Simulation summary

Formula  Space group  Theory  Elastic constant (C46) [GPa]
Pt4Y3Ge6  P2_1/m, No. 11  r2SCAN  -0.4